Simulation summary

LAK predicts that the (11-20) surface plane of HfTeH2 (R3m) (thickness t = 10.6 Å) has an ionisation energy of 4.91 eV.
WC gives the (11-20) surface plane of In3Al2Sb5 (R3m) (thickness t = 4.5 Å) an ionisation energy of 4.85 eV.
TM gives the (100) surface plane of Hf2N2Se (Immm) (thickness t = 12.4 Å) an ionisation energy of 4.06 eV.
r2SCAN predicts that the (010) surface of LaTaN2O (Pmc21) (11.3 Å film) has an ionisation energy of 5.09 eV.
LDA predicts that a free-standing 2D crystal of boron monoselenide (P-3m1) (1L) has an ionisation energy of 5.70 eV.
HSE06 gives a thin film exposing the (001) face of silver ferrite (slab thickness of about 10 Å, surface indexed in the ordered cell) (remark: doubtful: the run may have ended in a false, metastable or unconverged electronic or spin state) an ionisation energy of 5.64 eV.
LDA predicts that the (010) surface plane of CsZnInP2 (C2/m) (thickness t = 8.3 Å) has an ionisation energy of 3.69 eV.
HSE06 gives the (110) surface plane of CsCl-type cesium hydride (Pm-3m) (thickness t = 10.5 Å) an ionisation energy of 3.45 eV.